First-principles data

At the vdW-DF2 level, GeH4 adsorbed on the clean Mo(110) surface (coverage 0.89 per nm², reacted: split into GeH (on Mo) and 3 × H (on Mo), 3 Ge-H bonds opened) shows a shortest bond from adsorbate Ge to surface Mo of 2.58 Å.
According to DFT (r2SCAN), La on Ti's site in TiAl3 (space group I4/mmm) (remark: not checked against measurements) has a solution energy (against bulk La and bulk Ti) of 2.89 eV.
At the ωB97M-V//PBE0-D3(BJ) level, gaseous Ru(iPr-fmd)2 (iPr-fmd: N,N'-diisopropylformamidinato) shows an energy of the broken-symmetry singlet relative to the triplet of 31.6 kJ/mol.
At the scalar-relativistic CCSD(T) level, an isolated Mo⁰–Hg⁰ atom pair (lowest-energy electronic solution found, classical scattering integral over the repulsive part of the pair potential, energy as E_CM) (remark: not checked against measurements) shows a momentum-transfer cross section (at 100 eV) of 5.51 Å² and a momentum-transfer cross section (at 300 eV) of 3.52 Å².
At the r2SCAN+rVV10 level, a coherent epitaxial Ru film on Nb(100) (3 atomic layers) shows a work function of 4.19 eV, a shortest distance from the first layer to substrate Nb of 2.72 Å, a Bader charge per atom of the first layer of -0.63 e, a magnitude of the top layer's Hirshfeld spin moment per atom of 0.99 μB and a top layer's d-band centre relative to the Fermi level of -1.37 eV.
According to PBE0-D3(BJ)//ωB97X-D3(BJ), the gas-phase dissociation SnMeCl → SnMe + Cl (remark: not checked against measurements) has a bond dissociation energy at 0 K of 3.98 eV.
According to PBE0-D3(BJ)//ωB97X-D3(BJ), gaseous ZnHPh (name: hydrido(phenyl)zinc) (remark: not checked against measurements; the ion is at best metastable) has an adiabatic electron affinity of -0.14 eV and an anion vertical detachment energy of 0.63 eV.
According to r2SCAN-D4//ωB97X-D3(BJ), an intermediate of the gas-phase ligand exchange TaF5 + Al(N(CH3)2)3 → Ta(N(CH3)2)F4 + Al(N(CH3)2)2F (singlet, both breaking and forming bonds present) (remark: not checked against measurements) has an enthalpy at 298 K relative to the separated reactants of -182.1 kJ/mol.
At the RPBE at r2SCAN's lattice level, a complex of H at an interstitial site and H at an interstitial site (H_i–H_i) in 4H-SiC (4H polytype, charge 0, C3v symmetry, local vibrational mode: the 3rd highest of 3, mainly a rattling of the whole H2 molecule) shows a harmonic wavenumber of 995 cm-1.
According to r2SCAN-D4//ωB97X-D3(BJ), the gas-phase ion-pair formation e⁻ + AlMe → Al⁺ + CH3⁻ + e⁻ (remark: not checked against measurements) has a thermochemical threshold energy at 0 K of 9.09 eV.
At the PBEsol + a wind-force scattering model level, the exchange of a host Ti atom with a neighboring Ti vacancy in AlTi (space group P4/mmm, no. 123) (jump vector (1, 0, 0) in fractional coordinates, jump length 2.81 Å) (remark: the same calculation in r2SCAN missed its lab check; the scattering model may not suit this case; not relaxed in its magnetic state; its sign is often wrong in transition metals) shows an electron-wind coefficient K, the wind's effective charge times the resistivity (negative if pushed along the electron flow) (current along the jump) of -56 μΩ cm.
At the a collision-limit estimate on PBE0-D3(BJ) level, the gas-phase reaction TeCl(OiPr) → TeCl + OiPr (remark: not checked against measurements; spin-orbit coupling is treated only roughly) shows a log10 of an upper bound on the high-pressure rate constant in s⁻¹ (200 °C) of -5.4, a log10 of an upper bound on the high-pressure rate constant in s⁻¹ (300 °C) of -1.3 and a log10 of an upper bound on the high-pressure rate constant in s⁻¹ (400 °C) of 1.6.
According to DFT (r2SCAN), O_i diffusion in zinc-blende GaP (space group F-43m, no. 216) (path: the lowest for long-range travel, charge 0) (remark: not checked against measurements) has a migration barrier of 2.31 eV, a migration volume (positive if pressure raises the barrier) of -0.7 Å³, a slope of the migration barrier with tensile biaxial strain in the (001) plane (minimum over orientations) of -15 meV/%, a slope of the migration barrier with tensile biaxial strain in the (001) plane (maximum over orientations) of 44 meV/%, a slope of the migration barrier with tensile strain under uniaxial stress along [110] (minimum over orientations) of -8 meV/% and a slope of the migration barrier with tensile strain under uniaxial stress along [110] (maximum over orientations) of 42 meV/%.
At the r2SCAN+rVV10//rev-vdW-DF2 level, the reaction CH3CH2OH* → CH2CH2OH* + H* on Ni(111) (remark: the same calculation in rev-vdW-DF2 missed its lab check) shows an activation barrier from the adsorbed reactant of 0.79 eV and an energy of the transition state relative to the gas-phase reactant of -0.04 eV.
According to r2SCAN + T-matrix and Boltzmann transport, a vacant Ga lattice site in β-Ga2O3 (tetrahedral Ga site, -3 charge state, free-carrier scattering neglected, directionally averaged) (remark: this method missed its lab check on dopants that give free carriers; the defect's scattering is probably a little low; the change in the bonds probably reaches beyond the atoms calculated; a lower structure may have been missed; this charge state may not be the stable one) has a lattice thermal conductivity at 300 K (1e17 defects/cm³) of 18.7 W/(m K), a lattice thermal conductivity at 300 K (1e18 defects/cm³) of 18.6 W/(m K), a lattice thermal conductivity at 300 K (1e19 defects/cm³) of 17.9 W/(m K), a lattice thermal conductivity at 300 K (1e20 defects/cm³) of 13.5 W/(m K) and a lattice thermal conductivity at 300 K (1e21 defects/cm³) of 6.34 W/(m K).
According to ωB97M-V/C-PCM//B3LYP-D4 with no outer waters, the aqueous complexation reaction [Ru(H2O)6]³⁺ + C4H2O4²⁻ = [Ru(C4H3O4)(OH)(H2O)4]⁺ + H2O (ligand, in any protonation state: maleate) (remark: the same calculation in ωB97M-V/SMD missed its lab check) has a log10 of the binding constant at 25 °C of 42.6.
At the rev-vdW-DF2 on r2SCAN+rVV10 geometries level, the reaction B-C + HF → B-F + H-C of one molecule with one B-C bond in amorphous SiBCN containing 8 atomic percent hydrogen (modeled as Si28B24N54C8H10) (avg. over 3 typical bond sites) (remark: the same calculation in r2SCAN+rVV10 missed its lab check on reaction energies; the glass is a bond-switching model; this glass's gap and easiest reactions may be those of defects; many such bonds gave no path) shows a reaction energy (from the free gas and the empty glass, negative if favourable) of -0.52 eV.
At the DFT (PBEsol) level, the asymmetric 27.8° grain boundary (2 -8 7)/(-10 4 1) (Σ13) in CsCl-type NiAl (remark: not checked against measurements) shows a grain boundary energy of 1.26 J/m².
At the r2SCAN+rVV10 level, free-standing Al2O3(001) (θ parent phase, C2/m, thickness of 6 cation layers) (Miller indices referred to a 11.8 × 2.9 × 5.6 Å cell, 2×1 surface cell, 2 H2O adsorbed per 34 Å² cell on each surface) (remark: not checked against measurements; sensitive to the arrangement of H) shows a magnitude of the difference between its faces' vacuum levels of 0.00 eV and a change in ionisation energy from the bare film (from the bulk band edge, mean of both faces) of -1.21 eV.
According to ωB97M-V/SMD//B3LYP-D4 with no outer waters, the aqueous conversion of [Co(C2H2O2S)(H2O)4] (octahedral, quartet, ligand bound by 1 carboxyl O and 1 thiol S) to [Co(C2H2O2S)(H2O)2] (tetrahedral, quartet, ligand bound by 1 carboxyl O and 1 thiol S) (balanced by liquid water; ligand, in any protonation state: thioglycolate) (remark: not checked against measurements) has a standard Gibbs energy change at 25 °C of 3.6 kJ/mol.
At the ωB97X-D3(BJ) level, gaseous ScOCl⁻ (doublet, anion of: chlorooxoscandium) shows a harmonic wavenumber (mode 1 of 3 in ascending order) of 159 cm-1, a harmonic wavenumber (mode 2 of 3 in ascending order) of 331 cm-1 and a harmonic wavenumber (mode 3 of 3 in ascending order) of 941 cm-1.
According to r2SCAN-D4//ωB97X-D3(BJ), the gas-phase ion-pair formation e⁻ + SeMe(NHMe) → Se(NHMe)⁺ + CH3⁻ + e⁻ (remark: not checked against measurements) has a thermochemical threshold energy at 0 K of 10.30 eV.
At the r2SCAN on HSE06 geometries level, N on O's site next to interstitial Zn in wurtzite ZnO (space group P63mc) (charge +2, spin 1/2, about C1 symmetry, nucleus: Zn with 3 O at 1.91 to 2.00 Å and 1 N at 2.20 Å, 2.2 Å from the atom with the most spin) (remark: the isotropic part lacks core polarization) shows an isotropic ⁶⁷Zn hyperfine coupling a of -24.2 MHz and an axial ⁶⁷Zn hyperfine coupling b (A∥ = a + 2b) of 4.19 MHz.
At the rev-vdW-DF2//r2SCAN+rVV10 level, the reaction O-[C3H9Si]* + Hf(NMe2)4 → O-Hf(NMe2)3* + [C3H9Si]NMe2 (Hf(NMe2)4 = tetrakis(dimethylamido)hafnium) at a full inhibitor layer of methoxytrimethylsilane (bound by SiMe3(OMe) + H* → SiC3H9* + CH4O; 2.5 per nm²), less one molecule per cell, on amorphous HfO2 with 6.7×10¹⁴ OH/cm² (lateral cell area: 1.19 nm²) (remark: not checked against measurements; one patch of a glass that a learned potential made) shows a transition-state energy (relative to the separated reactants) of 0.56 eV, an activation barrier (from the adsorbed state) of 1.39 eV, a reaction energy (from the separated reactants to the adsorbed products) of -0.64 eV and a reaction energy (from the separated reactants to the separated products) of -0.56 eV.